AuCoGa₂La (P4/nmm) was studied in r2SCAN+rVV10, where its density of states within about 0.2 eV of the Fermi level equals 0.806 states/eV per atom.
AlMn₃Ta₂ (Cmmm) was studied in MS-B86bl, where its density of states within about 0.2 eV of the Fermi level equals 0.478 states/eV per atom, its spin polarisation near the Fermi level equals -81.50 % and its largest spin moment on one atom equals 1.055 μB.
Within HSE06, FeMn₂Ni₃ (P4/mmm) is found to have a density of states within about 0.2 eV of the Fermi level of 0.367 states/eV per atom, a spin polarisation near the Fermi level of -42.27 % and a largest spin moment on one atom of 3.774 μB.
Within WC, AlLaZn₃ (I4mm) (-0.8% uniaxial strain along [110]) is found to have a density of states within about 0.2 eV of the Fermi level of 0.446 states/eV per atom, an energy relative to the unstrained cell of 0.349 meV/atom and a uniaxial stress, positive in tension of -0.734 GPa.
Sb₂Se₅ (diantimony pentaselenide) (C2/m) (on the lattice of As2Se5) was studied in r2SCAN+D3(BJ), where its density of states within about 0.2 eV of the Fermi level equals 0.135 states/eV per atom.
Within optB86b-vdW, CFeGaLu₂ (P4/mmm) is found to have a density of states within about 0.2 eV of the Fermi level of 0.604 states/eV per atom.
Within rev-vdW-DF2, SbTa (P2₁3) is found to have a density of states within about 0.2 eV of the Fermi level of 0.750 states/eV per atom.
Within HSE06, N₂Ni₃ (R3̄c) (remark: doubtful: it relaxed to a cell whose proportions differ from the given one's by over 8%) is found to have a density of states within about 0.2 eV of the Fermi level of 0.275 states/eV per atom.
Mo₂V (I4/mmm) was studied in r²SCAN, where its density of states within about 0.2 eV of the Fermi level equals 0.484 states/eV per atom and its mean Fermi velocity equals 7.106 10⁵ m/s.
Within PBEsol, CrMoCN (P3m1) (+2% biaxial strain in the (0001) plane) is found to have a density of states within about 0.2 eV of the Fermi level of 0.514 states/eV per atom, a mean Fermi velocity of 3.918 10⁵ m/s, an energy relative to the unstrained cell of 15.55 meV/atom and a mean in-plane stress, positive in tension of 13.48 GPa.
Within r²SCAN, TaNb3As2Bi2 (Cm) is found to have a density of states within about 0.2 eV of the Fermi level of 0.258 states/eV per atom.
Within r²SCAN, 4H hexagonal metallic silver (+1.5% shear strain between [1-100] and [11-20]) is found to have a density of states within about 0.2 eV of the Fermi level of 0.264 states/eV per atom, a mean Fermi velocity of 14.41 10⁵ m/s, an energy relative to the unstrained cell of 0.049 meV/atom and a shear stress of 0.252 GPa.
Zr2VReGe2 (P-4m2) was studied in r²SCAN, where its density of states within about 0.2 eV of the Fermi level equals 0.718 states/eV per atom, its elastic constant C11 equals 187.5 GPa, its elastic constant C12 equals 214.6 GPa, its elastic constant C13 equals 110.4 GPa, its elastic constant C33 equals 331.4 GPa and its elastic constant C44 equals 54.96 GPa.
Within LAK, PdPt₂RuSi₄ (Pm) is found to have a density of states within about 0.2 eV of the Fermi level of 0.232 states/eV per atom.
Within r2SCAN+rVV10, ZrVSe4 (P2/m) is found to have a density of states within about 0.2 eV of the Fermi level of 0.359 states/eV per atom, a spin polarisation near the Fermi level of 65.31 % and a largest spin moment on one atom of 1.462 μB.
Within r²SCAN, Ba₂CaNbS₆ (C2/m) is found to have a density of states within about 0.2 eV of the Fermi level of 0.795 states/eV per atom.
C11b HfPd₂ was studied in WC, where its density of states within about 0.2 eV of the Fermi level equals 0.608 states/eV per atom and its mean Fermi velocity equals 4.352 10⁵ m/s.
TiGe₂ (titanium digermanide) (P6₂22) was studied in WC, where its density of states within about 0.2 eV of the Fermi level equals 0.469 states/eV per atom.
Within PBEsol, Mn₅NiRh₄ (P3m1) is found to have a density of states within about 0.2 eV of the Fermi level of 1.093 states/eV per atom, a spin polarisation near the Fermi level of -5.93 % and a largest spin moment on one atom of 0.317 μB.
Cd₂S₂SnTe (P3m1) was studied in SCAN, where its density of states within about 0.2 eV of the Fermi level equals 0.090 states/eV per atom.
Within PBEsol, Ta₃Ti₂W₃ (Immm) (-1.6% uniaxial strain along [001]) is found to have a density of states within about 0.2 eV of the Fermi level of 1.100 states/eV per atom, an energy relative to the unstrained cell of 2.630 meV/atom and a uniaxial stress, positive in tension of -2.924 GPa.
Within AM05, B₂InO₆Sr (R3̄) is found to have a density of states within about 0.2 eV of the Fermi level of 0.571 states/eV per atom.
Within r²SCAN, AlMoNb₂ (Fm3̄m) is found to have a density of states within about 0.2 eV of the Fermi level of 1.035 states/eV per atom, a mean Fermi velocity of 3.120 10⁵ m/s, an elastic constant C11 of 172.2 GPa, an elastic constant C12 of 194.9 GPa and an elastic constant C44 of 73.56 GPa.
AlB₂NSb₂ (P3m1) was studied in r²SCAN, where its density of states within about 0.2 eV of the Fermi level equals 0.051 states/eV per atom, its shear modulus (Hill average) equals 78.19 GPa, its Young's modulus (Hill average) equals 190.5 GPa, its elastic constant C11 equals 236.2 GPa, its elastic constant C12 equals 59.83 GPa and its elastic constant C13 equals 37.87 GPa.
Within OFR2, CoFe₂Ni₅ (Cmmm) is found to have a density of states within about 0.2 eV of the Fermi level of 0.671 states/eV per atom, a spin polarisation near the Fermi level of -54.71 % and a largest spin moment on one atom of 2.833 μB.
Mo₂Te₆W (C2/m) was studied in optB88-vdW (remark: doubtful: the average over energy may be far from the value at the Fermi level itself, and can even change the other way), where its density of states within about 0.2 eV of the Fermi level equals 0.548 states/eV per atom.
NiAs-type niobium(II) sulfide was studied in WC, where its density of states within about 0.2 eV of the Fermi level equals 0.675 states/eV per atom and its mean Fermi velocity equals 5.122 10⁵ m/s.
Within r²SCAN, rock-salt HgSe (Fm-3m) is found to have a density of states within about 0.2 eV of the Fermi level of 0.499 states/eV per atom, a mean Fermi velocity of 6.159 10⁵ m/s and an energy relative to the P63/mmc structure of 29.64 meV/atom.
Within LDA, TiCuPtAl (F-43m) is found to have a density of states within about 0.2 eV of the Fermi level of 0.423 states/eV per atom and a mean Fermi velocity of 2.622 10⁵ m/s.
ScTe (scandium monotelluride) (P6₃/mmc) (+2% biaxial strain in the (0001) plane) was studied in LDA, where its density of states within about 0.2 eV of the Fermi level equals 0.540 states/eV per atom, its energy relative to the unstrained cell equals 5.148 meV/atom and its mean in-plane stress, positive in tension equals 1.758 GPa.
Ta2TiSiC4 (P3m1) was studied in r²SCAN, where its density of states within about 0.2 eV of the Fermi level equals 0.456 states/eV per atom.
Within PBEsol+SOC, UNi4Al (F-43m) is found to have a density of states within about 0.2 eV of the Fermi level of 1.349 states/eV per atom.